First-principles data

| Formula | Space group | Case | Functional | Formation energy E_f [eV] |
|---|---|---|---|---|
| Ba3Sr2Al5Sn | P-6m2 | neutral barium antisite on the strontium site (Ba(Sr)), 33 atoms per supercell, pure elements as reference | SevenNet-0 (machine-learned potential) | -0.04 |